First-principles data

Crystal, System, Theory, Shortest bond from adsorbate N to surface Mo [Å], Longest C-C bond length within the adsorbate [Å], C-N bond length within the adsorbate [Å]
(CH3)3CNH2(ad) on a Mo(110) slab preloaded with 2.3 C5H4Et groups per nm², simulation cell of 1.75 nm² in the surface plane, rev-vdW-DF2, 2.41, 1.54, 1.52